Simulation summary

Within r2SCAN+rVV10, the band of the O-H stretch of weakly hydrogen-bonded OH bonded to Si (one mode per cell) at the reacting site after the step O-HfCl3* + H2Se → O-HfCl2(SeH)* + HCl (earlier: HfCl4 binds at O-H and loses Cl as HCl) on hydroxylated α-cristobalite SiO2(101) (single silanols, 4.9 OH/nm²) (in-plane cell area of 1.6 nm²) (remark: not checked against measurements; the product may have lower forms) is found to have an out-of-plane IR intensity per cell of 220 km/mol.
Within DFT-PBEsol, the band of the O-H stretch of hydrogen-bonded OH bonded to two Al (the higher in wavenumber of 2 such; one mode per cell) at the reacting site after the step O-H* + SiPh(OMe)3 → O-SiPh(OMe)2* + MeOH on OH-terminated α-Al2O3(0001) with 15.3 bridging OH nm⁻² (in-plane cell area of 1.4 nm²) (remark: not checked against measurements; the product may have lower forms) is found to have an out-of-plane IR intensity per cell of 120 km/mol.